Computed values

Within r²SCAN ΔSCF on r²SCAN+rVV10 geometries, a Cl atom (bonded to Hf of the surface) of reacted HCl (split into Cl (on Hf) and H (on O)) on bare amorphous HfO2 substrate (at a coverage of 0.84/nm²) (remark: not checked against measurements; one small patch, and a learned potential made the glass; other products may be lower) is found to have a Cl 2p3/2 core-electron binding energy shift (ΔCEBE) relative to Cl bound to H in an isolated HCl molecule of -3.79 eV, a ΔBE_initial(Cl 2p3/2) vs. Cl bonded to H in HCl(g) of -1.26 eV and a final-state effect on the Cl 2p3/2 core-electron binding energy shift from Cl bonded to H in gaseous HCl of -2.53 eV.